Calculated properties

r²SCAN + T-matrix run on zinc-blende AlP (space group F-43m), O on P's site, charge -1, O relaxed off the site (remark: not checked against measurements; the defect's scattering is probably a little low; a charged defect's resonance can depend on the cell's size) finished: ν_res, lowest resonant scattering frequency of phonons, sharp or broad, from phase shifts = 6.5 THz